| Compound | Space group | System | Functional | Remark | Result |
|---|---|---|---|---|---|
| bixbyite indium oxide | - | indium-site vacancy, lowest-energy configuration for each charge state | HSE06 | not checked against measurements | slope of the formation energy with tensile biaxial strain in the (001) plane (charge -3, Fermi level at the valence band top) -108 meV/%; slope of the formation energy with tensile strain under uniaxial stress along [110] (charge -3, Fermi level at the valence band top, minimum over orientations) -63 meV/%; slope of the formation energy with tensile strain under uniaxial stress along [110] (charge -3, Fermi level at the valence band top, maximum over orientations) -10 meV/% |
| InGaZnO4 | P2/m | Ag on Ga's site, with its cations ordered, in its lowest form at each charge | HSEsol | the supercell may bias an open shell's anisotropy; not checked against measurements | slope of the formation energy with tensile biaxial strain in the (001) plane (charge +1, Fermi level at the valence band top) -67 meV/%; slope of the formation energy with tensile strain under uniaxial stress along [100] (charge +1, Fermi level at the valence band top) 15 meV/% |
| θ-alumina | - | pair made of an aluminum-site vacancy and hydrogen in an interstitial position, lowest-energy configuration for each charge state | DD-r2SCAN | the supercell may bias an open shell's anisotropy; not checked against measurements | slope of the formation energy with tensile biaxial strain in the (001) plane (charge -1, Fermi level at the valence band top) 191 meV/%; slope of the formation energy with tensile strain under uniaxial stress along [100] (charge -1, Fermi level at the valence band top) 17 meV/% |
| alpha-quartz silica | #154 | pair made of carbon replacing silicon and an oxygen-site vacancy, lowest-energy configuration for each charge state | DD-r2SCAN | the supercell may bias an open shell's anisotropy; depends on the cell's size; not checked against measurements | slope of the formation energy with tensile biaxial strain in the (001) plane (charge -1, Fermi level at the valence band top) 9 meV/%; slope of the formation energy with tensile strain under uniaxial stress along [100] (charge -1, Fermi level at the valence band top, minimum over orientations) -79 meV/%; slope of the formation energy with tensile strain under uniaxial stress along [100] (charge -1, Fermi level at the valence band top, maximum over orientations) 47 meV/% |
| magnesium oxide (MgO) | - | magnesium-site vacancy, lowest-energy configuration for each charge state | DD-r2SCAN | the supercell may bias an open shell's anisotropy; not checked against measurements | slope of the formation energy with tensile biaxial strain in the (001) plane (charge -1, Fermi level at the valence band top, minimum over orientations) -71 meV/%; slope of the formation energy with tensile biaxial strain in the (001) plane (charge -1, Fermi level at the valence band top, maximum over orientations) -38 meV/%; slope of the formation energy with tensile strain under uniaxial stress along [110] (charge -1, Fermi level at the valence band top, minimum over orientations) -33 meV/%; slope of the formation energy with tensile strain under uniaxial stress along [110] (charge -1, Fermi level at the valence band top, maximum over orientations) -18 meV/% |